Simulation summary

crystal  space group  system  functional  remark  result
cubic ZnS  -  Nb dopant on a Zn site  DD-RSH-CAM  -  shortest Nb–S bond length, q = +3 2.28 Å; off-center displacement of Nb (charge state +3) 0.06 Å; shortest Nb–S bond length, q = +2 2.34 Å; off-center displacement of Nb (charge state +2) 0.06 Å; shortest Nb–S bond length, q = +1 2.39 Å; off-center displacement of Nb (charge state +1) 0.05 Å
hydroxylated anatase TiO2(001), with 4.7 terminal OH per nm²  -  reaction OH* + MeOH → OMe* + H2O (surface group's replacement), 1.28 nm² cell  transition-state theory on rev-vdW-DF2//r2SCAN+rVV10  not checked against measurements; the products lie above the transition state  log10[k(300 °C)/s⁻¹], starting from the adsorbed state 8.7; log10[k(400 °C)/s⁻¹], starting from the adsorbed state 9.4
bare rutile SnO2(110)  -  ordered monolayer of the thiol C11H25NS (R-SH → RS* + H*, R = 11-aminoundecyl, H* on a surface anion), 3.11 molecules per nm², 2 per cell  BEEF-vdW on rev-vdW-DF2 geometries  this kind of calculation missed its lab check; sensitive to the slab's thickness; such changes were mostly too negative  coating-induced work function change Δφ from the vacuum level shift under flat-band conditions -1.11 eV
alpha-Al₂O₃  R3̄c, rhombohedral  defect pair of a Ca dopant on an Al site and a Hf dopant on an Al site, charge -2, atom: O with 2 Al at 1.82 Å, 1 Ca at 2.08 Å and 1 Hf at 2.09 Å, 2.1 Å from the defect  r2SCAN meta-GGA  -  ground-state Bader charge of O -1.53 e; change in O Bader charge relative to the perfect crystal 0.14 e